crystal; system; functional; min. Si-Co bond distance [Å]; maximum Si–Co bond length [Å]; length of the shortest silicon–silicon bond [Å]; max. Si-Si bond distance [Å]; Si(surface)-O(adsorbate) bond distance [Å]
CoSi₂(111) without adsorbates, its outer trilayer consisting of one Co plane between two Si planes; "surface Si atom (bonded to 3 Co and 3 Si, and to O of the adsorbate; 0.1 Å below the adsorbate-free surface's top heavy atom) beside intact adsorbed EtOH, surface coverage 0.91 nm⁻²"; r²SCAN+rVV10; 2.26; 2.27; 2.55; 2.59; 1.88